Simulation summary

* ZrSSe, free-standing 2D crystal: PBEsol IP 5.81 eV
* Bi4SSe3Te2, free-standing 2D crystal: PBEsol IP 5.69 eV
* In4Te2SeS, free-standing 2D crystal, +1.5% uniaxial strain along a shortest lattice vector, other dimensions held: r²SCAN+rVV10 (remark: doubtful) IP 5.64 eV
* GeSb2Se4, sheet, +1% uniaxial strain in its plane, at right angles to a shortest lattice vector: LDA (remark: doubtful) IP 4.90 eV
* BiSbSe2Te, sheet: PBE IP 5.66 eV
* Bi2InSbSe6, sheet: PBEsol+D3(BJ) (remark: doubtful) IP 5.80 eV
* PbCl2, sheet: PBEsol IP 7.23 eV
* InScSb2Se6, free-standing 2D crystal: PBEsol (remark: doubtful) IP 5.27 eV
* WMoO6, sheet, +0.5% uniaxial strain along a shortest lattice vector: PBEsol+U (remark: doubtful) IP 8.18 eV
* Sc2SeTe2, free-standing 2D crystal, +2% uniaxial strain in its plane, at right angles to a shortest lattice vector: PBEsol IP 5.36 eV
* CrCl3, free-standing 2D crystal: HSEsol IP 8.49 eV
* Mo3Se5S, free-standing 2D crystal, -0.75% biaxial strain in its plane: HSE06 (remark: doubtful) IP 5.89 eV